Calculated properties

Formula  Space group  Functional  Calculated band gap [eV]  expt.
NaBiO2  C2/c  r2SCANh  2.14  -
K3NaNi2As4  Pmmn  HSE06  1.34  -
Ge3SiI6  P3m1  HSE06  0.64  -
NiTiAs2O6  R3  HSE06  3.53  -
LiCuBeS2  P3m1  r2SCANh  2.86  -
LaBi2O4I  P4mm  r2SCAN+rVV10  1.83  -
CuB2PS2  Cc  r2SCANh  1.78  -
ThIrSi3  I4mm  r2SCAN  0.00  band gap = 0 eV (tI10, a metal, no gap)